First-principles data

orthorhombic Ag₈SiS₆ | OFR2 (remark: it relaxed far from the starting structure) | energy of formation: -0.2 eV per atom